{"formula": "B2 PdAl", "sg": "Pm-3m", "case": "at 20 GPa", "xc": "PET-OMAD-S (machine-learned potential)", "remark": "without LO-TO splitting", "highest phonon wavenumber at q = 0 (without LO–TO splitting) [cm-1]": 303}